DFT results

We ran r2SCAN on the (110) surface of EuO (europium(II) oxide) (space group Fm-3m) (thickness t = 8.8 Å) and found that its largest single-site spin moment (m_max) is 6.676 μB.
When a film with its surfaces parallel to the (110) planes of NiPtSi2 (film thickness ~9 Å) is calculated with LDA, the WF is 5.1 eV.
When the (10-10) surface of HfN (hafnium mononitride) (space group P63/mmc) (thickness t = 10.8 Å) is calculated with PBE, the average DOS within approximately ±0.2 eV of the Fermi level is 0.378 states/eV per atom.
We ran LAK on the (110) surface of rock-salt MgSe (space group Fm-3m) (11.7 Å film) (remark: doubtful: it includes the strain energy of another functional's geometry) and found that its γ_surf is 0.7 J/m².
We ran PBE0@PBE on Sn3GeS8 (space group P2/m) and found that its calculated smallest valence-to-conduction band gap at the same k-point is 2.571 eV.
When the (010) surface of GeSnO4 (space group Cmmm) (6.6 Å film) is calculated with HSE06@PBE, the ionization potential (IP) is 9.0 eV.
When Ti3SeS2 (space group Cm) is calculated with PBEsol, the average DOS within approximately ±0.4 eV of the Fermi level is 0.327 states/eV per atom.
When the (10-10) surface of FePd (iron palladium) (space group P63/mmc) (thickness t = 6.9 Å) is calculated with PBEsol, the average DOS within approximately ±0.2 eV of the Fermi level is 0.841 states/eV per atom, the near-EF spin polarization is -65.14 % and the largest single-site spin moment (m_max) is 3.012 μB.